Within r2SCAN, ZrPdCuZn in F-43m is found to have a Bader volume averaged over Zr sites of 13.4 Å³, a Bader volume averaged over Pd sites of 19.9 Å³, a Bader volume averaged over Cu sites of 15.3 Å³ and a Bader volume averaged over Zn sites of 13.9 Å³.
Within r2SCAN, V5MoRh2 in Amm2 is found to have a Bader volume averaged over V sites of 10.8 Å³, a Bader volume averaged over Mo sites of 17.3 Å³ and a Bader volume averaged over Rh sites of 18.7 Å³.
Within r²SCAN+rVV10, BaAgAuGeSe4 in C2 is found to have a Bader volume averaged over Ag sites of 22.4 Å³, a Bader volume averaged over Ba sites of 27.9 Å³, a Bader volume averaged over Au sites of 26.2 Å³, a Bader volume averaged over Ge sites of 15.2 Å³ and a Bader volume averaged over Se sites of 31.0 Å³.
C16H14NPS2 in Pc was studied in r²SCAN+rVV10, where its Bader volume averaged over C sites equals 11.3 Å³, its Bader volume averaged over H sites equals 6.7 Å³, its Bader volume averaged over P sites equals 18.9 Å³, its Bader volume averaged over N sites equals 11.6 Å³ and its Bader volume averaged over S sites equals 28.8 Å³.
Within r2SCAN, Na2Mn2OSe2 in I4/mmm is found to have a Bader volume averaged over Na sites of 9.3 Å³, a Bader volume averaged over Mn sites of 11.3 Å³, a Bader volume averaged over O sites of 13.0 Å³ and a Bader volume averaged over Se sites of 37.2 Å³.
GdCdTiSbO7 in Imma was studied in r2SCAN, where its Bader volume averaged over Gd sites equals 14.4 Å³, its Bader volume averaged over Cd sites equals 14.4 Å³, its Bader volume averaged over Ti sites equals 6.8 Å³, its Bader volume averaged over Sb sites equals 8.8 Å³ and its Bader volume averaged over O sites equals 12.9 Å³.
Within r2SCAN, Sc4NCl5 in C2/m is found to have a Bader volume averaged over Sc sites of 11.0 Å³, a Bader volume averaged over N sites of 15.8 Å³ and a Bader volume averaged over Cl sites of 26.5 Å³.
SrLaMnN4 in P21/m was studied in r2SCAN, where its Bader volume averaged over Sr sites equals 18.0 Å³, its Bader volume averaged over La sites equals 18.7 Å³, its Bader volume averaged over Mn sites equals 7.4 Å³ and its Bader volume averaged over N sites equals 16.4 Å³.
Within r²SCAN+rVV10, CsBaAs in Pnma is found to have a Bader volume averaged over Cs sites of 40.2 Å³, a Bader volume averaged over Ba sites of 31.2 Å³ and a Bader volume averaged over As sites of 49.5 Å³.
Within r2SCAN, La5Cu4Zn in P4/mmm is found to have a Bader volume averaged over La sites of 24.4 Å³, a Bader volume averaged over Cu sites of 24.6 Å³ and a Bader volume averaged over Zn sites of 26.4 Å³.
Within r2SCAN, EuSn3 in Pm-3m is found to have a Bader volume averaged over Eu sites of 20.1 Å³ and a Bader volume averaged over Sn sites of 29.2 Å³.
cubic strontium nickelate was studied in r²SCAN+U, where its Bader volume averaged over Sr sites equals 15.0 Å³, its Bader volume averaged over Ni sites equals 7.0 Å³ and its Bader volume averaged over O sites equals 11.5 Å³.